According to DFT (r2SCAN), an ordered alloy with sulfur at a site fraction x = 1/8 on the nitrogen sublattice of aluminum nitride (AlN) in P6₃mc, #186 (wurtzite, charge-neutral Al₈N₇S supercell, space group P3m1, uniaxial tension along [0001], other stress components relaxed) (remark: run without spin, though a magnetic state lies lower at the highest stress) has a volume strain ε_V in tension at ε = 12.5% of 9.3 %, a volume strain ε_V in tension at ε = 13.1% of 9.9 % and a volume strain ε_V in tension at ε = 15% of 12.4 %.

According to DFT (r2SCAN), cubic silicon (Si) in Fd3̄m, #227 (fully relaxed (001)[110] shear deformation) has a volume strain ε_V under 1.4% applied shear strain of 0.0 %, a volume strain ε_V under 3.5% applied shear strain of 0.0 %, a volume strain ε_V under 7% applied shear strain of 0.0 %, a volume strain ε_V under 10.5% applied shear strain of 0.0 %, a volume strain ε_V under 14% applied shear strain of 0.0 % and a volume strain ε_V under 17.5% applied shear strain of -0.3 %.

According to DFT (r2SCAN), trigonal silica (SiO₂) in P3₁21, #152 (α-quartz type, uniaxial deformation normal to (0001), no lateral cell relaxation) (remark: past the peak, where the crystal may have given way) has a volume strain ε_V in tension at ε = 43.5% of 43.5 %.

At the DFT (r2SCAN) level, cubic tantalum (Ta) in Im3̄m, #229 (under uniaxial strain perpendicular to (110), in-plane lattice parameters fixed) (remark: past the first instability in r2SCAN) shows a volume strain ε_V in tension at ε = 9% of 9.0 %, a volume strain ε_V in tension at ε = 12% of 12.0 %, a volume strain ε_V in tension at ε = 15% of 15.0 %, a volume strain ε_V in tension at ε = 18% of 18.0 %, a volume strain ε_V in tension at ε = 21% of 21.0 % and a volume strain ε_V in tension at ε = 24% of 24.0 %.

According to DFT (r2SCAN), cubic ruthenium aluminide (RuAl) in Pm3̄m, #221 (under uniaxial tension along [110], all other stress components relaxed) (remark: run without spin, though a magnetic state lies lower at the highest stress) has a volume strain ε_V in tension at ε = 15% of 8.8 %.

According to DFT (r2SCAN), cubic carbon (C) in Fd3̄m, #227 (fully relaxed (001)[100] shear deformation) has a volume strain ε_V under 21% applied shear strain of 4.0 %, a volume strain ε_V under 24.5% applied shear strain of 5.5 % and a volume strain ε_V under 28% applied shear strain of 7.3 %.

At the DFT (r2SCAN) level, hexagonal gallium nitride (GaN) in P6₃mc, #186 (WZ phase, relaxed [21̄1̄0] tensile test, constant P = −2 GPa, σ and ε referenced to the hydrostatic state) shows a volume strain ε_V in tension at ε = 15% of 6.6 %, a volume strain ε_V in tension at ε = 17.5% of 7.5 %, a volume strain ε_V in tension at ε = 20% of 8.1 %, a volume strain ε_V in tension at ε = 22.5% of 8.7 %, a volume strain ε_V in tension at ε = 25% of 9.0 % and a volume strain ε_V in tension at ε = 27.5% of 8.7 %.

According to DFT (r2SCAN), hexagonal titanium (Ti) in P6₃/mmc, #194 (under uniaxial tension along [21̄1̄0], all other stress components relaxed) (remark: in r2SCAN the structure is unstable, or nearly so, even before it's strained) has a volume strain ε_V in tension at ε = 1% of 0.4 %, a volume strain ε_V in tension at ε = 2.5% of 0.9 %, a volume strain ε_V in tension at ε = 5% of 1.4 %, a volume strain ε_V in tension at ε = 6.2% of 1.5 % and a volume strain ε_V in tension at ε = 7.5% of 1.4 %.

According to DFT (r2SCAN), CoSi2 in Fm-3m (fluorite-type structure, in compression along [111], other stresses relaxed) (remark: past the first instability in r2SCAN) has a relative volume change at 19.3% compressive strain of -8.9 %, a relative volume change at 19.7% compressive strain of -8.9 %, a relative volume change at 20% compressive strain of -8.8 %, a relative volume change at 20.5% compressive strain of -8.8 %, a relative volume change at 21% compressive strain of -8.7 % and a relative volume change at 22% compressive strain of -6.9 %.

At the DFT (r2SCAN) level, cubic rhodium (Rh) in Fm3̄m, #225 (relaxed [111] tensile loading at a fixed hydrostatic pressure of 8 GPa, with the pressurized crystal as the stress and strain reference) (remark: run without spin, though a magnetic state lies lower at the highest stress) shows a volume strain ε_V in tension at ε = 1% of 0.6 %, a volume strain ε_V in tension at ε = 2.5% of 1.5 %, a volume strain ε_V in tension at ε = 5% of 3.0 % and a volume strain ε_V in tension at ε = 7.5% of 4.6 %.

At the DFT (r2SCAN) level, ZrB2 in P6/mmm (AlB2-type structure, in shear on (11-22) along [11-2-3], other stresses relaxed) (remark: past the first instability in r2SCAN) shows a volume strain ε_V under 21% applied shear strain of 0.6 %, a volume strain ε_V under 24.5% applied shear strain of 1.1 %, a volume strain ε_V under 28% applied shear strain of 1.8 %, a volume strain ε_V under 31.5% applied shear strain of 2.5 %, a volume strain ε_V under 35% applied shear strain of 3.6 % and a volume strain ε_V under 38.5% applied shear strain of 4.7 %.

At the DFT (r2SCAN) level, cubic titanium nitride (TiN) in Fm3̄m, #225 (under uniaxial tension along [221], all other stress components relaxed) shows a volume strain ε_V in tension at ε = 1% of 0.5 %, a volume strain ε_V in tension at ε = 2.5% of 1.3 %, a volume strain ε_V in tension at ε = 5% of 2.7 %, a volume strain ε_V in tension at ε = 7.5% of 4.1 %, a volume strain ε_V in tension at ε = 10% of 5.6 % and a volume strain ε_V in tension at ε = 12.5% of 7.0 %.

According to DFT (r2SCAN), cubic gallium phosphide (GaP) in F4̄3m, #216 (under uniaxial tension along [111], all other stress components relaxed) has a volume strain ε_V in tension at ε = 15% of 11.9 % and a volume strain ε_V in tension at ε = 17.5% of 14.4 %.

According to DFT (r2SCAN), rhombohedral alumina (Al₂O₃) in R3̄c, #167 (corundum structure, uniaxial tension along [101̄1], all other stress components relaxed) has a volume strain ε_V in tension at ε = 13.9% of 9.3 %, a volume strain ε_V in tension at ε = 15% of 10.2 %, a volume strain ε_V in tension at ε = 16.2% of 11.4 % and a volume strain ε_V in tension at ε = 17.5% of 12.6 %.

According to DFT (r2SCAN), cubic zirconium nitride (ZrN) in Fm3̄m, #225 (fully relaxed (111)[112̄] shear deformation) has a volume strain ε_V under 1.4% applied shear strain of 0.0 %, a volume strain ε_V under 3.5% applied shear strain of 0.1 %, a volume strain ε_V under 7% applied shear strain of 0.4 %, a volume strain ε_V under 10.5% applied shear strain of 0.8 %, a volume strain ε_V under 14% applied shear strain of 1.5 % and a volume strain ε_V under 17.5% applied shear strain of 2.4 %.

At the DFT (r2SCAN) level, cubic purple plague (AuAl₂) in Fm3̄m, #225 (cubic fluorite, shear plane (001), shear direction [100], all other σ_ij = 0) (remark: the structure may change to another form before the highest stress) shows a volume strain ε_V under 14.9% applied shear strain of -0.9 %, a volume strain ε_V under 15.8% applied shear strain of -1.0 %, a volume strain ε_V under 17.5% applied shear strain of -1.4 %, a volume strain ε_V under 21% applied shear strain of -2.2 %, a volume strain ε_V under 23.2% applied shear strain of -2.7 % and a volume strain ε_V under 24.5% applied shear strain of -2.9 %.

According to DFT (r2SCAN), cubic boron nitride (BN) in F4̄3m, #216 (fully relaxed (111)[11̄0] shear deformation) has a volume strain ε_V under 21% applied shear strain of 0.7 %, a volume strain ε_V under 24.5% applied shear strain of 1.0 %, a volume strain ε_V under 28% applied shear strain of 1.3 %, a volume strain ε_V under 28.9% applied shear strain of 1.5 % and a volume strain ε_V under 29.3% applied shear strain of 1.7 %.

At the DFT (r2SCAN) level, hexagonal silicon nitride (Si₃N₄) in P6₃/m, #176 (β-Si₃N₄ prototype, stretched along [101̄1] with all other strains free to relax) shows a volume strain ε_V in tension at ε = 26.2% of 14.7 % and a volume strain ε_V in tension at ε = 27.5% of 16.5 %.

At the DFT (r2SCAN) level, cubic tungsten (W) in Im3̄m, #229 (under [110] uniaxial compressive stress) shows a relative volume change at 11.2% compressive strain of -2.4 %, a relative volume change at 12% compressive strain of -2.3 %, a relative volume change at 12.5% compressive strain of -2.1 %, a relative volume change at 13% compressive strain of -1.8 % and a relative volume change at 14% compressive strain of -0.9 %.

At the DFT (r2SCAN) level, Mo in Im-3m (in shear on (112) along [-1-11], other stresses relaxed) shows a volume strain ε_V under 19.2% applied shear strain of 1.3 % and a volume strain ε_V under 21% applied shear strain of 1.5 %.

At the DFT (r2SCAN) level, cubic nickel monoaluminide (NiAl) in Pm3̄m, #221 (fully relaxed (112)[1̄1̄1] shear deformation) shows a volume strain ε_V under 42% applied shear strain of 1.8 %, a volume strain ε_V under 45.5% applied shear strain of 2.0 %, a volume strain ε_V under 49% applied shear strain of 2.2 % and a volume strain ε_V under 52.5% applied shear strain of 2.4 %.

At the DFT (r2SCAN) level, tetragonal tungsten disilicide (WSi₂) in I4/mmm, #139 (C11b structure, equibiaxial tension in the (110) plane, out-of-plane stress relaxed) (remark: past the first instability in r2SCAN) shows a dilatation (V − V_0)/V_0 at ε_biaxial = 10% of 17.3 %, a dilatation (V − V_0)/V_0 at ε_biaxial = 12% of 20.9 %, a dilatation (V − V_0)/V_0 at ε_biaxial = 14% of 24.4 %, a dilatation (V − V_0)/V_0 at ε_biaxial = 16% of 27.9 % and a dilatation (V − V_0)/V_0 at ε_biaxial = 18% of 31.0 %.

At the DFT (r2SCAN) level, an ordered alloy with aluminum at a site fraction x = 1/8 on the gallium sublattice of gallium arsenide (GaAs) in F4̄3m, #216 (cell formula Ga₇AlAs₈, SG F4̄3m, charge 0, tensile axis [111], other σ_ij = 0) shows a volume strain ε_V in tension at ε = 1% of 0.6 %, a volume strain ε_V in tension at ε = 2.5% of 1.7 %, a volume strain ε_V in tension at ε = 5% of 3.4 %, a volume strain ε_V in tension at ε = 7.5% of 5.3 %, a volume strain ε_V in tension at ε = 10% of 7.3 % and a volume strain ε_V in tension at ε = 12.5% of 9.5 %.

According to DFT (r2SCAN), monoclinic hafnium oxide (HfO₂) in P2₁/c, #14 (baddeleyite cell with a < b < c and β = 100°, tensile strain along [101] under uniaxial-stress conditions) has a volume strain ε_V in tension at ε = 6.2% of 2.5 % and a volume strain ε_V in tension at ε = 7.5% of 3.0 %.

According to DFT (r2SCAN), rhombohedral lithium tantalate (LiTaO₃) in R3c, #161 (LiNbO₃-type, uniaxial tension along [0001], other stress components relaxed) (remark: past the first instability in r2SCAN) has a volume strain ε_V in tension at ε = 15% of 8.3 %, a volume strain ε_V in tension at ε = 17.5% of 10.2 %, a volume strain ε_V in tension at ε = 20% of 12.5 %, a volume strain ε_V in tension at ε = 22.5% of 15.0 %, a volume strain ε_V in tension at ε = 25% of 17.5 % and a volume strain ε_V in tension at ε = 27.5% of 20.3 %.

At the DFT (r2SCAN) level, orthorhombic nickel monosilicide (NiSi) in Pnma, #62 (MnP structure, setting with c > a > b, under uniaxial compressive stress along [100]) shows a relative volume change at 0.8% compressive strain of -0.3 %, a relative volume change at 2% compressive strain of -0.7 %, a relative volume change at 4% compressive strain of -1.3 %, a relative volume change at 6% compressive strain of -2.1 %, a relative volume change at 8% compressive strain of -2.9 % and a relative volume change at 10% compressive strain of -3.5 %.

According to DFT (r2SCAN), MoSi2 in I4/mmm (C11b structure, in shear on (001) along [100], other stresses relaxed) has a volume strain ε_V under 21% applied shear strain of 3.2 %, a volume strain ε_V under 23.2% applied shear strain of 3.9 %, a volume strain ε_V under 23.9% applied shear strain of 4.3 %, a volume strain ε_V under 24.5% applied shear strain of 4.6 %, a volume strain ε_V under 25.4% applied shear strain of 5.0 % and a volume strain ε_V under 26.2% applied shear strain of 5.6 %.

At the r2SCAN+rVV10 level, hexagonal tungsten diselenide (WSe₂) in P6₃/mmc, #194 (2H, tensile loading ∥ [0001], uniaxial stress state) shows a volume strain ε_V in tension at ε = 1% of 0.9 %, a volume strain ε_V in tension at ε = 2.5% of 2.3 %, a volume strain ε_V in tension at ε = 5% of 4.7 %, a volume strain ε_V in tension at ε = 7.5% of 7.2 %, a volume strain ε_V in tension at ε = 8.8% of 8.4 % and a volume strain ε_V in tension at ε = 9.4% of 9.0 %.

At the DFT (r2SCAN) level, cubic copper (Cu) in Fm3̄m, #225 (relaxed [111] tensile loading at a fixed hydrostatic pressure of 4 GPa, with the pressurized crystal as the stress and strain reference) shows a volume strain ε_V in tension at ε = 1% of 0.5 %, a volume strain ε_V in tension at ε = 2.5% of 1.3 %, a volume strain ε_V in tension at ε = 5% of 2.7 %, a volume strain ε_V in tension at ε = 7.5% of 4.3 % and a volume strain ε_V in tension at ε = 10% of 5.9 %.

According to DFT (r2SCAN), an ordered alloy with carbon at a site fraction x = 1/8 on the phosphorus sublattice of indium phosphide (InP) in F4̄3m, #216 (cell formula In₈P₇C, SG F4̄3m, charge 0, tensile axis [111], other σ_ij = 0) has a volume strain ε_V in tension at ε = 15% of 9.4 %, a volume strain ε_V in tension at ε = 16.2% of 10.6 % and a volume strain ε_V in tension at ε = 17.5% of 12.0 %.

At the DFT (r2SCAN) level, Ge in Fd-3m (in compression along [111], other stresses relaxed) shows a relative volume change at 20% compressive strain of -9.1 %.

According to DFT (r2SCAN), MgO in Fm-3m (in tension along [110], other stresses relaxed) has a volume strain ε_V in tension at ε = 15% of 10.9 %.